| Compound | Symmetry | System | Functional | Remark | Work function [eV] |
|---|---|---|---|---|---|
| Sr2PdCuAs4 | - | slab model of the (110) surface, thickness ≈ 8 Å, indices referred to the ordered cell, Ni substituted for the outermost Pd | HSE06 | - | 3.75 |
| VMoN2 | P-6m2 | (11-20) surface, 7.0 Å film | r²SCAN+D3(BJ)-ATM | - | 4.43 |
| CaAu2GaAl | - | slab model of the (100) surface, about 8 Å thick, with zinc in place of the outermost aluminum | PBEsol | - | 3.79 |
| Sc3AsTe | P21/m | (010) surface, film thickness 7.9 Å | r²SCAN | - | 3.53 |
| Ta2BSe2 | - | S substituting for Se in a sheet, 1 in 14 | r²SCAN+D3(BJ)-ATM | doubtful | 5.26 |
| YNiGe2 | Cmcm | (001) surface, film thickness 8.3 Å | HSE06 | - | 4.16 |
| Fe2Ir3Zn | P4/mmm | (110) surface, film thickness 5.7 Å | r²SCAN | doubtful | 5.02 |
| USbSe | P4/nmm | (100) surface, 6.1 Å film | PBEsol | - | 3.93 |
| TiNb2C2 | C2/c | (110) surface, film thickness 4.4 Å | HSE06 | - | 3.09 |
| HfTiSi | P4/nmm | (100) surface, film thickness 11.2 Å | r²SCAN+SOC | - | 3.96 |
| Hf2Pt3 | I4/mmm | (001) surface, 14.6 Å film | N12 | - | 4.76 |
| Ir3Co | Imm2 | (100) surface, film thickness 5.4 Å | HSE12s | doubtful | 4.92 |
| Al4HfZr2C6 | R-3m | (0001) surface, 16.3 Å film | HSEsol | - | 4.62 |
| W4Mo3 | R3m | (11-20) surface, film thickness 4.4 Å | r²SCAN | - | 4.52 |
| Sc3CP | Cmcm | (110) surface, 13.3 Å film | AM05 | - | 2.49 |
| AgCu2 | P3112 | (11-20) surface, 8.4 Å film | PBEsol | - | 4.52 |
| Pt3Ga | I4/mcm | (101) surface, film thickness 6.7 Å | TM | doubtful: the cells may differ in a second way, such as a distortion that only some of them made, so their differences needn't come from the stated change | 5.20 |
| RbCrF6 | R-3 | (11-20) surface, film thickness 3.8 Å | PBEsol | - | 7.03 |
| Mg5Pt2 | C2/c | (001) surface, film thickness 11.2 Å | r²SCAN | - | 3.86 |
| Pd8AuZn2 | C2/m | (100) surface, film thickness 13.1 Å | mBEEF | - | 4.75 |
| MgAgCu2 | I-4m2 | (100) surface, film thickness 3.8 Å | r²SCAN | - | 3.74 |
| Y2RhGa3 | P63/mmc | (10-10) surface, film thickness 14.2 Å | PBEsol | - | 3.11 |
| PdZrWSe6 | - | 2D sheet | N12-SX | doubtful | 5.55 |
| Ag4CuZn5 | P4/mmm | (110) surface, film thickness 8.3 Å | r²SCAN+SOC | - | 4.48 |